Simulation summary

HISS + one-dimensional multiphonon theory with HSE06 coupling gives Ti_Si–Vac_C in 4H-CSi (P6_3mc) (on the hexagonal site of C and the quasi-cubic site of Si, net spin 1 μB at charge +1 and 0 μB at charge 0) (remark: the spin is unsure; a lower electronic state was found; from an extrapolated curve; other routes probably dominate; such values missed their lab check badly, and real capture can be far faster) a direct MPE electron capture cross section at 300 K (initial charge +1) of 7.2e-20 cm². HISS + one-dimensional multiphonon theory with HSE06 coupling predicts that Cr on Ga's site in wurtzite GaN (P63mc) (net spin 2 μB at charge +1 and 3 μB at charge 0) (remark: from an extrapolated curve; other routes probably dominate; such values missed their lab check badly, and real capture can be far faster) has a direct MPE electron capture cross section at 300 K (initial charge +1) of 1.2e-19 cm².